Computed values

Formula & Symmetry & Case & Functional & Valence band maximum below the vacuum level [eV] \\
\hline
C & Fd-3m & (110) surface, 6.3 Å film, hydrogen-capped & r2SCAN & 3.32 \\